Simulation summary

- B2 RuAl (space group Pm-3m), +3% biaxial strain in the (001) plane, other dimensions held: DFT-PBEsol (remark: without LO-TO splitting) highest zone-center phonon frequency 288 cm⁻¹